{"formula": "(100)-oriented orthorhombic Hf0.5Zr0.5O2 on amorphous SiO2", "case": "Hf atom (bonded to 1 H at 1.90 Å and 7 O at 2.02 to 2.54 Å; bonded to the added H; 0.8 Å into the orthorhombic Hf0.5Zr0.5O2 from the interface) at an O vacancy with added 2 H (charge 0; 0.9 Å into the orthorhombic Hf0.5Zr0.5O2 from the interface) in a stack", "xc": "r2SCAN ΔSCF on HSE06 geometries", "remark": "atoms' shifts narrowly missed their lab check; one small model of the interface; the alloy is an ordered stand-in; the frozen core made Hf's shifts 21% too large in test molecules", "ΔEB(Hf 4f) relative to the mean defect-free o-Hf0.5Zr0.5O2 line [eV]": 0.30}
{"formula": "HfO2/SiO2/Si(001)", "case": "Hf atom (bonded to 6 O at 1.98 to 2.35 Å; 3.7 Å into the amorphous HfO2 from the SiO2/HfO2 interface nearest the channel's lower face) in a stack", "xc": "HSE06 ΔSCF", "remark": "atoms' shifts narrowly missed their lab check; one small model of the interface; a final state kept from drawing electrons into an empty level; the frozen core made Hf's shifts 21% too large in test molecules", "ΔEB(Hf 4f) referenced to the average line position inside the a-HfO2 layer [eV]": -0.23}
{"formula": "zircon-type HfSiO4", "case": "complex formed by an oxygen vacancy and silicon on the hafnium site, charge -2, atom: Hf with 7 O at 2.03 to 2.34 Å, 2.2 Å from the defect", "xc": "r2SCAN ΔSCF", "remark": "such values missed their lab check, which had only other elements; the frozen core may make Hf's shifts 10 to 20% too large", "Hf 4f core-level binding energy shift from the defect-free crystal [eV]": -1.28, "initial-state contribution to the Hf 4f core-level shift relative to the perfect crystal [eV]": -0.90, "final-state term of the Hf 4f CLS (referenced to the defect-free bulk) [eV]": -0.38}
{"formula": "a-HfO2/ML-WS2", "case": "Hf atom (bonded to 1 F at 1.91 Å and 6 O at 2.00 to 2.70 Å; bonded to the added F; 3.2 Å into the amorphous HfO2 from the interface) at an O dangling bond (backed by one Hf) with F in place of the O (charge 0; 1.5 Å into the amorphous HfO2 from the interface) in a stack", "xc": "PBEsol ΔSCF on HSE06+D3(BJ) geometries", "remark": "atoms' shifts narrowly missed their lab check; one small model of the interface; the frozen core made Hf's shifts 21% too large in test molecules", "defect-induced shift in the Hf 4f binding energy of the same atom [eV]": 0.31, "Hf 4f chemical shift due to initial-state effects, relative to the same atom in the defect-free system [eV]": 0.26, "Hf 4f ΔBE, final-state part (with defect minus without, same atom) [eV]": 0.05}
{"formula": "m-ZrO2", "case": "complex formed by a hafnium substitutional on zirconium and a chlorine substitutional on oxygen, charge +1, on the O site with 3 Zr at 2.05 to 2.16 Å, atom: Hf with 6 O at 2.03 to 2.32 Å and 1 Cl at 2.42 Å, part of the defect", "xc": "PBEsol ΔSCF on r2SCAN geometries", "remark": "such values missed their lab check, which had only other elements; the frozen core may make Hf's shifts 10 to 20% too large", "ΔEB(Hf 4f) relative to Hf_Zr (q = 0) [eV]": 0.23}
{"formula": "amorphous HfO2/amorphous InGa3Zn2O8 heterostructure", "case": "Hf atom (bonded to 5 O at 2.04 to 2.40 Å and 1 N at 2.04 Å; bonded to the added N; 2.4 Å into the amorphous HfO2 from the interface) at an O vacancy with added N (charge -1; 1.0 Å into the amorphous HfO2 from the interface) in a stack", "xc": "r2SCAN ΔSCF on HSE06 geometries", "remark": "atoms' shifts narrowly missed their lab check; one small model of the interface; the frozen core made Hf's shifts 21% too large in test molecules", "defect-induced shift in the Hf 4f binding energy of the same atom [eV]": -0.76}
{"formula": "a-HfO2/ML-WSe2", "case": "Hf atom (bonded to 5 O at 2.00 to 2.11 Å; 2.0 Å from the defect's centre; 6.2 Å into the amorphous HfO2 from the interface) at an O vacancy (charge 0; 6.4 Å into the amorphous HfO2 from the interface) in a stack", "xc": "r2SCAN ΔSCF on HSE06+D3(BJ) geometries", "remark": "atoms' shifts narrowly missed their lab check; one small model of the interface; the frozen core made Hf's shifts 21% too large in test molecules", "Hf 4f binding energy shift relative to the average inside the defect-free amorphous HfO2 [eV]": -0.66}
{"formula": "monoclinic HfO2(010) between Pt(111) electrodes", "case": "Hf atom (bonded to 5 O at 1.99 to 2.22 Å, 1 H at 2.31 Å and 1 Pt at 3.00 Å; bonded to the added H; 3.0 Å into the monoclinic HfO2(010) from the electrode's outer plane) at H on O's site (1.7 Å into the monoclinic HfO2(010) from the electrode's outer plane) in a stack", "xc": "r2SCAN ΔSCF", "remark": "atoms' shifts narrowly missed their lab check; one small model of the interface; the shift's zero is unsure by a few tenths of an eV; the frozen core made Hf's shifts 21% too large in test molecules", "ΔEB(Hf 4f) with respect to the mean EB 3 to 5.5 Å from the metal in monoclinic HfO2(010) without the defect [eV]": -0.10}
{"formula": "HfZrO4", "sg": "Pc", "case": "Ta on Hf's site next to a vacancy of O, polar orthorhombic phase, Hf and Zr in alternate (001) planes, charge +1, on the O site with 2 Hf at 2.13 to 2.25 Å and 2 Zr at 2.13 to 2.26 Å, atom: Hf with 6 O at 2.01 to 2.23 Å, 2.3 Å from the defect", "xc": "PBEsol ΔSCF on r2SCAN geometries", "remark": "such values missed their lab check, which had only other elements; the frozen core may make Hf's shifts 10 to 20% too large", "Hf 4f core-level binding energy shift from the defect-free crystal [eV]": -0.30}
{"formula": "orthorhombic Hf0.5Zr0.5O2 capacitor with W(001) electrodes and 6.0 excess oxygen atoms per nm²", "case": "Hf atom (bonded to 6 O at 2.02 to 2.71 Å and 1 N at 2.14 Å; bonded to the added N; 3.0 Å into the orthorhombic Hf0.5Zr0.5O2 from the electrode's outer plane that the polarization points away from) at N on O's site (1.3 Å outside the electrode's outer plane that the polarization points away from) in a stack", "xc": "r2SCAN ΔSCF", "remark": "atoms' shifts narrowly missed their lab check; one small model of the interface; the stack has a lower, rebuilt form; the frozen core made Hf's shifts 21% too large in test molecules", "defect-induced shift in the Hf 4f binding energy of the same atom [eV]": -0.36}
{"formula": "TiN(111)/o-Hf0.5Zr0.5O2/TiN(111) capacitor", "case": "Hf atom (bonded to 5 O at 2.05 to 2.42 Å and 1 Ti at 3.03 Å; 3.8 Å from the defect's centre; 2.7 Å into the orthorhombic Hf0.5Zr0.5O2 from the electrode's outer plane that the polarization points away from) at F on O's site (1.4 Å outside the electrode's outer plane that the polarization points away from) in a stack", "xc": "LAK ΔSCF on r2SCAN geometries", "remark": "atoms' shifts narrowly missed their lab check; one small model of the interface; atoms move off their sites; the stack's own moments are left out; without the defect, a final state screened by an electron from the metal, up to 1 eV under the poorly screened one; a final state screened by an electron from the metal, up to 1 eV under the poorly screened one; the frozen core made Hf's shifts 21% too large in test molecules", "defect-induced shift in the Hf 4f binding energy of the same atom [eV]": -0.26}
{"formula": "amorphous HfO2/amorphous In3GaZn2O8 heterostructure", "case": "Hf atom (bonded to 7 O at 2.03 to 2.30 Å; bonded to the added O; 3.2 Å into the amorphous HfO2 from the interface) at interstitial O (charge -2; 2.7 Å into the amorphous HfO2 from the interface) in a stack", "xc": "r2SCAN ΔSCF on HSE06 geometries", "remark": "atoms' shifts narrowly missed their lab check; one small model of the interface; includes a wider rearrangement of the stack; atoms move off their sites; the frozen core made Hf's shifts 21% too large in test molecules", "defect-induced shift in the Hf 4f binding energy of the same atom [eV]": -0.66}
{"formula": "monoclinic HfO2", "sg": "P21/c", "case": "complex formed by a sulfur substitutional on oxygen and a lanthanum substitutional on hafnium, charge +1, on the O site with 3 Hf at 2.04 to 2.14 Å, atom: Hf with 6 O at 2.03 to 2.26 Å and 1 S at 2.52 Å, 2.3 Å from the defect", "xc": "HSE06 ΔSCF on r2SCAN geometries", "remark": "such values missed their lab check, which had only other elements; the frozen core may make Hf's shifts 10 to 20% too large", "Hf 4f core-level binding energy shift from the defect-free crystal [eV]": 0.26}
{"formula": "Mo(110)/monoclinic HfO2(010)/Mo(110) with an excess of 5.6 O atoms nm⁻²", "case": "Hf atom (bonded to 1 H at 1.98 Å and 6 O at 2.06 to 2.29 Å; bonded to the added H; 2.7 Å into the monoclinic HfO2(010) from the electrode's outer plane) at interstitial H (1.6 Å into the monoclinic HfO2(010) from the electrode's outer plane) in a stack", "xc": "r2SCAN ΔSCF", "remark": "atoms' shifts narrowly missed their lab check; one small model of the interface; without the defect, a final state screened by an electron from the metal, up to 1 eV under the poorly screened one; the frozen core made Hf's shifts 21% too large in test molecules", "defect-induced shift in the Hf 4f binding energy of the same atom [eV]": -0.24}
{"formula": "β-Si3N4", "case": "complex formed by oxygen at an interstitial site and a hafnium substitutional on silicon, charge 0, atom: Hf with 5 N at 1.99 to 2.77 Å and 1 O at 2.03 Å, part of the defect", "xc": "r2SCAN ΔSCF", "remark": "such values missed their lab check, which had only other elements; the frozen core may make Hf's shifts 10 to 20% too large", "ΔEB(Hf 4f) relative to Hf_Si (q = 0) [eV]": -0.04, "initial-state Hf 4f binding-energy shift with respect to the Hf_Si defect with charge 0 [eV]": -0.02, "final-state relaxation contribution to the Hf 4f BE shift (reference: Hf on the Si sublattice at charge 0) [eV]": -0.02}
{"formula": "hexagonal La2O3", "case": "complex formed by a nitrogen substitutional on oxygen and a hafnium substitutional on lanthanum, charge 0, on the O site with 4 La at 2.37 to 2.45 Å, atom: Hf with 1 N at 1.96 Å and 3 O at 2.02 Å, part of the defect", "xc": "r2SCAN ΔSCF", "remark": "such values missed their lab check, which had only other elements; the frozen core may make Hf's shifts 10 to 20% too large", "ΔEB(Hf 4f) relative to Hf_La (q = +1) [eV]": -0.70, "initial-state Hf 4f binding-energy shift with respect to the Hf_La defect with charge +1 [eV]": -0.57, "final-state relaxation contribution to the Hf 4f BE shift (reference: Hf on the La sublattice at charge +1) [eV]": -0.13}
{"formula": "amorphous HfO2 sandwiched between TaN(001) electrodes with 4.8 additional O atoms/nm²", "case": "Hf atom (bonded to 6 O at 2.06 to 2.36 Å and 1 N at 2.51 Å; 2.6 Å from the defect's centre; 2.9 Å into the amorphous HfO2 from the electrode's outer plane) at H on O's site (1.9 Å into the amorphous HfO2 from the electrode's outer plane) in a stack", "xc": "PBEsol ΔSCF on r2SCAN geometries", "remark": "atoms' shifts narrowly missed their lab check; one small model of the interface; the stack has a lower, rebuilt form; includes a wider rearrangement of the stack; atoms move off their sites; the frozen core made Hf's shifts 21% too large in test molecules", "defect-induced shift in the Hf 4f binding energy of the same atom [eV]": 0.15, "Hf 4f chemical shift due to initial-state effects, relative to the same atom in the defect-free system [eV]": 0.21, "Hf 4f ΔBE, final-state part (with defect minus without, same atom) [eV]": -0.06}
{"formula": "amorphous HfO2/amorphous Al2O3 heterostructure", "case": "Hf atom (bonded to 5 O at 1.89 to 2.37 Å; 1.7 Å from the defect's centre; 0.5 Å into the amorphous HfO2 from the interface) at an O vacancy (charge 0; 0.5 Å into the amorphous HfO2 from the interface) in a stack", "xc": "HSE06 ΔSCF", "remark": "atoms' shifts narrowly missed their lab check; one small model of the interface; the frozen core made Hf's shifts 21% too large in test molecules", "defect-induced shift in the Hf 4f binding energy of the same atom [eV]": -1.05}
{"formula": "bixbyite In2O3", "sg": "Ia-3", "case": "Hf on In's site next to Mg on In's site, charge 0, on the In site with 6 O at 2.13 to 2.23 Å and the In site with 6 O at 2.18 Å, atom: Hf with 6 O at 2.04 to 2.18 Å, part of the defect", "xc": "r2SCAN ΔSCF", "remark": "such values missed their lab check, which had only other elements; the frozen core may make Hf's shifts 10 to 20% too large", "ΔEB(Hf 4f) relative to Hf_In (q = +1) [eV]": -0.44, "initial-state Hf 4f binding-energy shift with respect to the Hf_In defect with charge +1 [eV]": -0.45, "final-state relaxation contribution to the Hf 4f BE shift (reference: Hf on the In sublattice at charge +1) [eV]": 0.01}
{"formula": "amorphous HfO2/amorphous InGaZnO4 heterostructure", "case": "Hf atom (bonded to 6 O at 1.96 to 2.41 Å; 2.8 Å from the defect's centre; 4.6 Å into the amorphous HfO2 from the interface) at interstitial H (charge +1; 3.3 Å into the amorphous HfO2 from the interface) in a stack", "xc": "PBEsol ΔSCF on HSE06 geometries", "remark": "atoms' shifts narrowly missed their lab check; one small model of the interface; the frozen core made Hf's shifts 21% too large in test molecules", "Hf 4f binding energy shift relative to the average inside the defect-free amorphous HfO2 [eV]": 0.24, "Hf 4f core-level shift in the initial-state approximation, relative to the average for atoms inside the amorphous HfO2 in the absence of the defect [eV]": 0.18, "Hf 4f final-state shift, referenced to the mean peak position in the interior of the pristine amorphous HfO2 [eV]": 0.06}
{"formula": "quartz (SiO2)", "sg": "P3221", "case": "complex formed by copper at an interstitial site and a hafnium substitutional on silicon, charge +1, atom: Hf with 4 O at 1.90 to 1.98 Å, part of the defect", "xc": "PBEsol ΔSCF on r2SCAN geometries", "remark": "such values missed their lab check, which had only other elements; the frozen core may make Hf's shifts 10 to 20% too large", "ΔEB(Hf 4f) relative to Hf_Si (q = 0) [eV]": 1.06}
{"formula": "HfO2 on (0001)-oriented GaN", "case": "Hf atom (bonded to 7 O at 1.96 to 2.69 Å; 2.3 Å from the defect's centre; 2.0 Å into the amorphous HfO2 from the interface at the Ga face (0001) of GaN) at an O vacancy (charge +2; 2.5 Å into the amorphous HfO2 from the interface at the Ga face (0001) of GaN) in a stack", "xc": "HSE06 ΔSCF", "remark": "atoms' shifts narrowly missed their lab check; one small model of the interface; the frozen core made Hf's shifts 21% too large in test molecules", "Hf 4f binding energy shift relative to the average inside the defect-free amorphous HfO2 [eV]": 0.77}
{"formula": "monoclinic HfO2(001) slab confined between the (001) faces of two Ti3AlC electrodes", "case": "Hf atom (bonded to 1 N at 2.06 Å and 5 O at 2.09 to 2.41 Å; bonded to the added N; 2.9 Å into the monoclinic HfO2(001) from the electrode's outer plane) at N on O's site (1.7 Å into the monoclinic HfO2(001) from the electrode's outer plane) in a stack", "xc": "PBEsol ΔSCF on r2SCAN geometries", "remark": "atoms' shifts narrowly missed their lab check; one small model of the interface; atoms move off their sites; the stack's own moments are left out; without the defect, a final state screened by an electron from the metal, up to 1 eV under the poorly screened one; a final state screened by an electron from the metal, up to 1 eV under the poorly screened one; the frozen core made Hf's shifts 21% too large in test molecules", "defect-induced shift in the Hf 4f binding energy of the same atom [eV]": -0.51, "Hf 4f chemical shift due to initial-state effects, relative to the same atom in the defect-free system [eV]": -0.44, "Hf 4f ΔBE, final-state part (with defect minus without, same atom) [eV]": -0.07}
{"formula": "HfO2/Ge(001) stack", "case": "Hf atom (bonded to 6 O at 1.95 to 2.40 Å and 1 F at 2.43 Å; bonded to the added F; 2.2 Å into the amorphous HfO2 from the interface) at a Ge dangling bond (backed by three Ge) with added F (charge 0; at the interface) in a stack", "xc": "HSE06 ΔSCF", "remark": "atoms' shifts narrowly missed their lab check; one small model of the interface; the frozen core made Hf's shifts 21% too large in test molecules", "defect-induced shift in the Hf 4f binding energy of the same atom [eV]": 0.16}